clean ($\bar{1}$11)-oriented monoclinic HfO$_{2}$ surface, surface Hf atom (bonded to 6 O, and to N of the adsorbate; 0.8 Å below the adsorbate-free surface's top heavy atom) beside intact adsorbed SiH3(NiPr2), adsorption density 0.76 nm⁻² by PBEsol ΔSCF on r2SCAN+rVV10 geometries (remark: its lab check passed, but had no case like this; its calibration, in a metal, may not carry over; at best metastable, as a reacted form is lower; less sure for a transition metal in a compound) → binding energy E$_{b}$ of the hafnium 4f7/2 level with respect to the vacuum level of the surface without adsorbates (calibrated to one measured line) 21.19 eV